Computed values

compound  case  method  remark  system potential energy measured from that of the unperturbed target and the free projectile [eV]
initially bare Si(100), with buckled dimers (p(2×2)), after adding 13.5 F per nm²  one impact of a neutral 25 eV H atom, incident along the normal, aimed at a point 0.1 Å from the highest Si atom, on a line that passes 1.30 Å from F 0.8 Å above the top and 1.50 Å from F 0.6 Å above the top, slab at 0 K, at the moment of the greatest force on the projectile  DFT (r2SCAN)  not checked against measurements; the pseudopotentials make the closest collision's repulsion too low; one trajectory, not a mean  24.22